Relaxed structures from a DFT study of the reaction SiHCl3* → SiCl3* + H* on Si-terminated IrSi(011) (axes b < a < c) precovered with 7.6 Cl per nm²

They can include metastable forms and reference structures, such as a clean host or a free molecule. Learned potentials proposed many of the starting structures, and made any amorphous part.

A slab (Cl12Ir48Si48), relaxed in rev-vdW-DF2 with the first 48 atoms held:
108
Lattice="13.176 0 0 -5.5698 11.9409 0 0 0 25" pbc="T T F"
Si 6.923 2.416 6
Si -0.296 2.818 6
Si 2.237 5.401 6
Si 8.194 5.803 6
Si -2.449 8.386 6
Si 3.507 8.788 6
Si 6.04 11.371 6
Si -1.179 11.774 6
Ir 0.398 0.6 6.788
Ir 4.62 2.107 6.788
Ir 8.888 3.585 6.788
Ir -0.066 5.092 6.788
Ir 4.201 6.571 6.788
Ir 8.423 8.078 6.788
Ir -0.485 9.556 6.788
Ir 3.737 11.063 6.788
Ir 6.696 0.194 7.05
Ir 10.963 1.672 7.05
Ir 2.009 3.179 7.05
Ir 6.277 4.657 7.05
Ir -2.677 6.164 7.05
Ir 1.59 7.643 7.05
Ir 5.812 9.15 7.05
Ir -3.096 10.628 7.05
Si 2.703 0.961 7.837
Si 8.66 1.364 7.837
Si 11.193 3.947 7.837
Si 3.973 4.349 7.837
Si 6.506 6.932 7.837
Si -0.713 7.334 7.837
Si 1.82 9.917 7.837
Si 7.777 10.319 7.837
Si 12.434 0.724 8.916
Si 5.215 1.126 8.916
Si 7.747 3.709 8.916
Si 0.528 4.111 8.916
Si 3.061 6.694 8.916
Si 9.018 7.096 8.916
Si -1.625 9.68 8.916
Si 4.331 10.082 8.916
Ir 10.131 0.415 9.704
Ir 1.222 1.894 9.704
Ir 5.444 3.401 9.704
Ir 9.712 4.879 9.704
Ir 0.758 6.386 9.704
Ir 5.025 7.864 9.704
Ir -3.929 9.371 9.704
Ir 0.339 10.849 9.704
Ir 7.517 1.503 9.879
Ir -1.373 2.985 9.944
Ir 2.829 4.496 9.894
Ir 7.109 5.965 9.892
Ir -1.848 7.476 9.948
Ir -2.25 11.924 9.884
Ir 2.442 8.95 9.969
Ir 6.647 10.469 10.009
Si 3.486 2.289 10.721
Si 9.503 2.649 10.729
Si -1.176 5.271 10.749
Si 4.794 5.635 10.742
Si 2.634 11.229 10.732
Si -4.52 11.622 10.716
Si 7.311 8.238 10.778
Si 0.165 8.613 10.75
Si 5.183 11.421 11.836
Si 0.178 2.136 11.877
Si 6.09 2.501 11.897
Si 8.594 5.091 11.851
Si 1.433 5.493 11.877
Si 3.97 8.056 11.853
Si -3.279 8.505 11.871
Si -0.775 11.046 11.908
Ir 6.819 0.27 12.438
Ir 11.007 1.789 12.526
Ir 6.294 4.82 12.468
Ir -3.093 10.815 12.505
Ir 2.183 3.296 12.566
Ir -2.595 6.26 12.562
Ir 1.658 7.777 12.633
Ir 4.172 1.321 12.706
Ir 8.373 2.86 12.738
Ir -1.004 8.799 12.724
Ir 5.89 9.232 12.672
Ir -0.505 4.335 12.752
Ir 7.976 7.342 12.839
Ir 7.477 11.796 12.766
Ir 3.763 5.846 12.897
Ir 3.271 10.332 12.861
Si 8.889 0.671 13.65
Si 1.908 1.027 13.6
Si 4.431 3.583 13.622
Si 10.375 3.928 13.603
Si -0.368 6.59 13.631
Si 0.922 10.023 13.617
Si 5.787 6.875 13.737
Si 8.231 9.646 13.657
Cl 11.806 0.792 14.648
Cl 9.368 6.573 14.702
Cl 2.49 6.776 14.746
Cl 4.631 9.587 14.759
Cl 4.813 3.367 15.641
Cl 8.682 0.85 15.697
Cl 1.878 1.217 15.656
Cl 10.596 3.799 15.66
Cl -0.547 6.73 15.69
Cl 8.396 9.675 15.716
Cl 0.625 10.223 15.652
Cl 5.893 6.783 15.8
